Calculated properties

[PBEsol] Ba1 Cu2 O2 (I4₁/amd, tetragonal): onset of strong absorption (10 per μm) = 2.383 eV, reflectance at 589 nm = 24.90 %, refractive index at 589 nm = 2.975, extinction coefficient at 589 nm = 0.211, refractive index at 193 nm = 1.609, extinction coefficient at 193 nm = 1.088
[HSE06] zinc-blende scandium nitride: onset of strong absorption (10 per μm) = 3.821 eV, reflectance at 589 nm = 16.94 %, refractive index at 589 nm = 2.399, extinction coefficient at 589 nm = 0.000, refractive index at 193 nm = 3.114, extinction coefficient at 193 nm = 1.309 [measured: ScN (Fm-3m): refractive index 2.46]
[SCAN0] ST12 silicon: onset of strong absorption (10 per μm) = 3.241 eV, reflectance at 589 nm = 38.26 %, refractive index at 589 nm = 4.243, extinction coefficient at 589 nm = 0.000, refractive index at 193 nm = 1.425, extinction coefficient at 193 nm = 3.600 [measured: Si (Fd-3m): refractive index 3.44 (infrared)]
[HSE06] Ag2 As1 Cu4 P1 S8 (Pm, monoclinic): onset of strong absorption (10 per μm) = 3.223 eV, reflectance at 589 nm = 23.41 %, refractive index at 589 nm = 2.872, extinction coefficient at 589 nm = 0.085, refractive index at 193 nm = 2.251, extinction coefficient at 193 nm = 1.140
[HSE06] Hf1 Li4 Na4 O8 Sn1 (P1̄, triclinic): onset of strong absorption (10 per μm) = 5.441 eV, reflectance at 589 nm = 6.866 %, refractive index at 589 nm = 1.710, extinction coefficient at 589 nm = 0.000, refractive index at 193 nm = 2.008, extinction coefficient at 193 nm = 0.375
[evGW0@r2SCAN] ZrW2O8 (C2/m): onset of strong absorption (10 per μm) = 5.592 eV, reflectance at 589 nm = 10.43 %, refractive index at 589 nm = 1.954, extinction coefficient at 589 nm = 0.000, refractive index at 193 nm = 2.568, extinction coefficient at 193 nm = 0.723
[HSE06] SrY2F8 (C2/m): onset of strong absorption (10 per μm) = 10.59 eV, reflectance at 589 nm = 3.912 %, refractive index at 589 nm = 1.493, extinction coefficient at 589 nm = 0.000, refractive index at 193 nm = 1.570, extinction coefficient at 193 nm = 0.000
[PBEsol] Os1 P12 Ru2 (P1, triclinic): onset of strong absorption (10 per μm) = 1.791 eV, reflectance at 589 nm = 46.37 %, refractive index at 589 nm = 5.072, extinction coefficient at 589 nm = 0.980, refractive index at 193 nm = 1.910, extinction coefficient at 193 nm = 3.111
[HSE06] Se1 Te5 Zn6 (I222, orthorhombic): onset of strong absorption (10 per μm) = 2.787 eV, reflectance at 589 nm = 31.80 %, refractive index at 589 nm = 3.583, extinction coefficient at 589 nm = 0.111, refractive index at 193 nm = 1.558, extinction coefficient at 193 nm = 2.384
[r²SCAN] Ge3 Lu4 O14 Sn1 (R3̄m, rhombohedral): onset of strong absorption (10 per μm) = 5.431 eV, reflectance at 589 nm = 11.79 %, refractive index at 589 nm = 2.046, extinction coefficient at 589 nm = 0.000, refractive index at 193 nm = 2.437, extinction coefficient at 193 nm = 0.444
[HSE06] Sn4Hg2SeS2Te3 (Pm): onset of strong absorption (10 per μm) = 1.515 eV, reflectance at 589 nm = 47.55 %, refractive index at 589 nm = 4.297, extinction coefficient at 589 nm = 2.171, refractive index at 193 nm = 1.406, extinction coefficient at 193 nm = 1.809
[r²SCAN] O5 Ta1 V1 (P4/n, tetragonal): onset of strong absorption (10 per μm) = 3.379 eV, reflectance at 589 nm = 18.61 %, refractive index at 589 nm = 2.518, extinction coefficient at 589 nm = 0.000, refractive index at 193 nm = 1.913, extinction coefficient at 193 nm = 1.340
[PBEsol] ZrMoWO8 (Cc): onset of strong absorption (10 per μm) = 3.361 eV, reflectance at 589 nm = 19.51 %, refractive index at 589 nm = 2.582, extinction coefficient at 589 nm = 0.000, refractive index at 193 nm = 2.062
[r²SCAN] Cs1 K2 S2 Tl1 (Pmn2₁, orthorhombic): onset of strong absorption (10 per μm) = 2.689 eV, reflectance at 589 nm = 18.34 %, refractive index at 589 nm = 2.498, extinction coefficient at 589 nm = 0.000, refractive index at 193 nm = 1.448, extinction coefficient at 193 nm = 0.881
[SCAN0] Mg4 S1 Se1 Te3 Zn1 (P1, triclinic): onset of strong absorption (10 per μm) = 4.769 eV, reflectance at 589 nm = 14.53 %, refractive index at 589 nm = 2.232, extinction coefficient at 589 nm = 0.000, refractive index at 193 nm = 3.150, extinction coefficient at 193 nm = 1.701
[HSE06] Ag3 Al2 B2 Na1 S8 (C2, monoclinic): onset of strong absorption (10 per μm) = 4.174 eV, reflectance at 589 nm = 18.53 %, refractive index at 589 nm = 2.511, extinction coefficient at 589 nm = 0.000, refractive index at 193 nm = 2.714, extinction coefficient at 193 nm = 1.686
[HSE06] Ge1 In1 N4 Y1 Zn1 (C2, monoclinic): onset of strong absorption (10 per μm) = 3.185 eV, reflectance at 589 nm = 18.29 %, refractive index at 589 nm = 2.494, extinction coefficient at 589 nm = 0.000, refractive index at 193 nm = 2.729, extinction coefficient at 193 nm = 1.451
[r²SCAN] Pb5 S3 Se2 Sn1 Te1 (Cm, monoclinic): onset of strong absorption (10 per μm) = 1.567 eV, reflectance at 589 nm = 49.14 %, refractive index at 589 nm = 5.298, extinction coefficient at 589 nm = 1.414, refractive index at 193 nm = 0.984, extinction coefficient at 193 nm = 1.575
[r²SCAN] Ba1 S5 Sn1 Sr3 (Cm, monoclinic): onset of strong absorption (10 per μm) = 1.860 eV, refractive index at 193 nm = 1.980, extinction coefficient at 193 nm = 1.252
[MS0] H1 N1 Zr1 (P4/nmm, tetragonal): onset of strong absorption (10 per μm) = 2.714 eV, reflectance at 589 nm = 26.82 %, refractive index at 589 nm = 3.148, extinction coefficient at 589 nm = 0.028, refractive index at 193 nm = 2.271, extinction coefficient at 193 nm = 1.846
[PBEsol] Mg4 Se1 Te3 (Pm3̄m, cubic): onset of strong absorption (10 per μm) = 2.693 eV, reflectance at 589 nm = 30.90 %, refractive index at 589 nm = 3.503, extinction coefficient at 589 nm = 0.025, refractive index at 193 nm = 1.429, extinction coefficient at 193 nm = 2.787
[r²SCAN] Al3 Ga3 N5 P1 (P1, triclinic): onset of strong absorption (10 per μm) = 4.116 eV, reflectance at 589 nm = 18.85 %, refractive index at 589 nm = 2.534, extinction coefficient at 589 nm = 0.001, refractive index at 193 nm = 2.863, extinction coefficient at 193 nm = 1.476
[HSE06] Mg₃V₂O₈ (magnesium orthovanadate) (R3̄m, rhombohedral): onset of strong absorption (10 per μm) = 5.131 eV, reflectance at 589 nm = 10.88 %, refractive index at 589 nm = 1.984, extinction coefficient at 589 nm = 0.000, refractive index at 193 nm = 2.113, extinction coefficient at 193 nm = 0.813
[revTPSS] SiO₂ (silica) (P1, triclinic), Au_Si (site 2 of 4), 1 out of 8: onset of strong absorption (10 per μm) = 3.282 eV, reflectance at 589 nm = 6.928 %, refractive index at 589 nm = 1.709, extinction coefficient at 589 nm = 0.078, refractive index at 193 nm = 1.643, extinction coefficient at 193 nm = 0.099